{"compound": "Ta2Hf3Se8Te2", "space_group": "P3m1", "method": "r2SCAN+D3(BJ)", "N(E) within ~0.4 eV of EF [states/eV per atom]": 0.344}
{"compound": "tetragonal SrTiO3", "space_group": "I4/mcm", "system": "+3% uniaxial strain along [001]", "method": "DFT (PBEsol)", "mean transverse strain ε_trans [%]": -0.836}